First-principles data

- InGaSb2 (P3m1), (11-20) surface, 4.5 Å film: DFT (PBEsol) mean distance to the closest neighbouring atom 2.647 Å, vertical distance between the film's topmost and bottommost nuclei 3.033 Å, separation of the closest pair of atoms 2.603 Å
- TiMo2Si6 (C222), (001) surface, 6.5 Å film: DFT (PBEsol) mean distance to the closest neighbouring atom 2.509 Å, vertical distance between the film's topmost and bottommost nuclei 4.419 Å, separation of the closest pair of atoms 2.449 Å
- YSc5N6 (C2/m), (100) facet, slab thickness = 9.7 Å: DFT (PBE) mean distance to the closest neighbouring atom 2.119 Å, vertical distance between the film's topmost and bottommost nuclei 8.156 Å, separation of the closest pair of atoms 2.013 Å
- AuIn, slab model of the (110) surface, ~8 Å thick, outermost Au replaced by Ag: DFT (PBEsol) mean distance to the closest neighbouring atom 2.922 Å, thickness excluding van der Waals radii 5.236 Å, distance from a substituent to the closest unsubstituted atom of the slab 2.991 Å
- niobium digermanide (NbGe2) (P6_222), (0001) facet, slab thickness = 9.1 Å: DFT (PBE) mean distance to the closest neighbouring atom 2.641 Å, vertical distance between the film's topmost and bottommost nuclei 7.093 Å, separation of the closest pair of atoms 2.592 Å
- cobalt monoaluminide (CoAl), slab model of the (110) surface, ~8 Å thick, outermost Al replaced by Pt: DFT (PBE) mean distance to the closest neighbouring atom 2.492 Å, thickness excluding van der Waals radii 7.091 Å, distance from a substituent to the closest unsubstituted atom of the slab 2.531 Å
- L12 ScPt3 (Pm-3m), (111) facet, slab thickness = 9.2 Å: DFT (PBE) mean distance to the closest neighbouring atom 2.784 Å, vertical distance between the film's topmost and bottommost nuclei 6.949 Å, separation of the closest pair of atoms 2.747 Å
- zirconium triselenide (ZrSe3) (P2_1/m), atomically thin sheet, number of layers: 2: PBE+D3(BJ) mean distance to the closest neighbouring atom 2.566 Å, thickness excluding van der Waals radii 15.49 Å, average layer spacing d_avg 9.263 Å
- Na2PdC2 (P-3m1), (11-20) facet, slab thickness = 8.9 Å: r2SCAN meta-GGA mean distance to the closest neighbouring atom 1.896 Å, vertical distance between the film's topmost and bottommost nuclei 6.454 Å, separation of the closest pair of atoms 1.263 Å
- wurtzite magnesia (P6_3mc), (10-10) facet, slab thickness = 14.3 Å: DFT (PBEsol) mean distance to the closest neighbouring atom 1.942 Å, vertical distance between the film's topmost and bottommost nuclei 12.26 Å, separation of the closest pair of atoms 1.887 Å
- NiClI (R3m), sheet, 3 layers: PBE+D3(BJ) mean distance to the closest neighbouring atom 2.532 Å, thickness excluding van der Waals radii 14.94 Å, average layer spacing d_avg 6.058 Å
- ZnSiSe3 (R3c), (11-20) facet, slab thickness = 6.5 Å: DFT (PBE) (remark: doubtful: the cells may differ in a second way, such as a distortion that only some of them made, so their differences needn't come from the stated change) mean distance to the closest neighbouring atom 2.341 Å, vertical distance between the film's topmost and bottommost nuclei 5.888 Å, separation of the closest pair of atoms 2.241 Å
- GaAlO3, slab model of the (100) surface, ~12 Å thick, indexed on the ordered crystal's axes, outermost Al replaced by Sc: DFT (PBE) mean distance to the closest neighbouring atom 1.874 Å, thickness excluding van der Waals radii 10.33 Å, distance from a substituent to the closest unsubstituted atom of the slab 2.034 Å
- ordered WS1.5Te0.5 (Pmn2_1), atomically thin sheet, 1 layer thick: PBE+D3(BJ) mean distance to the closest neighbouring atom 2.459 Å, thickness excluding van der Waals radii 3.531 Å, lattice parameter a 3.245 Å, cell length b 5.577 Å
- β-dimagnesium silicide, (110) facet, slab thickness = 6.7 Å: DFT (PBEsol) mean distance to the closest neighbouring atom 2.701 Å, vertical distance between the film's topmost and bottommost nuclei 4.656 Å, separation of the closest pair of atoms 2.667 Å
- NbVCO (R3m), (11-20) facet, slab thickness = 7.6 Å: r2SCAN meta-GGA mean distance to the closest neighbouring atom 1.988 Å, vertical distance between the film's topmost and bottommost nuclei 6.477 Å, separation of the closest pair of atoms 1.907 Å